Simulation summary

r2SCAN run on CaNiSn3 [Cmmm] finished: 3d orbital population per Ni atom (occupied states) = 9.0, centroid of the occupied Ni 3d PDOS (EF = 0) = -1.95 eV, 5s orbital population per Sn atom (occupied states) = 1.5, centroid of the occupied Sn 5s PDOS (EF = 0) = -7.56 eV, 5p orbital population per Sn atom (occupied states) = 3.0, centroid of the occupied Sn 5p PDOS (EF = 0) = -2.90 eV
r2SCAN run on MgZr [P4/nmm] finished: unscreened intraband plasma energy = 4.28 eV, minimum unscreened plasma energy over polarizations = 3.47 eV, lowest-energy plasmon = 13.30 eV, −ε1/ε2 at 633 nm = 0.19, solar absorptance of an opaque sample = 36 %, visible transmittance T_vis at a film thickness of 10 nm = 17 %
r2SCAN+U run on NaCaMgFeSi4O12 [C2] finished: conduction-band density-of-states effective mass = 29 m0, effective DOS Nc (T = 300 K) = 3.8e+21 cm^-3, energy distance to the next-lowest conduction band with the same spin orientation = 0.01 eV, valence-band hole effective mass = 4.1 m0, valence-band density-of-states effective mass = 3.6 m0, NV (300 K) = 1.7e+20 cm^-3
r2SCAN run on Ba₃EuNb₂O₉ [P3̄m1] finished: average QTAIM charge of Ba = 1.59 e, average QTAIM charge of Eu = 1.76 e, average QTAIM charge of Nb = 2.77 e, average QTAIM charge of O = -1.34 e
r2SCAN run on YRu₃Si₂ [P6/mmm] finished: reflectivity at 450 nm = 41 %, reflectivity at 550 nm = 52 %, reflectivity at 633 nm = 60 %, reflectivity at 650 nm = 62 %
r2SCAN run on Y₂ZnSn [P2₁/m] finished: total spin magnetic moment with spin-orbit coupling = 0.56 μB per formula unit
r2SCAN run on Ca₃NiPt₈ [R3̄m] finished: unscreened intraband plasma energy = 3.63 eV, minimum unscreened plasma energy over polarizations = 2.30 eV, −ε1/ε2 at 633 nm = 0.50, solar absorptance of an opaque sample = 35 %, visible transmittance T_vis at a film thickness of 10 nm = 25 %, width of the photon-energy range with hyperbolic dispersion = 0.00 eV
r2SCAN run on CaSbF₆ [R3̄] finished: conduction-band density-of-states effective mass = 3.7 m0, effective DOS Nc (T = 300 K) = 1.8e+20 cm^-3, energy distance to the next-lowest conduction band with the same spin orientation = 4.20 eV, valence-band hole effective mass = 18 m0, valence-band density-of-states effective mass = 18 m0, NV (300 K) = 1.9e+21 cm^-3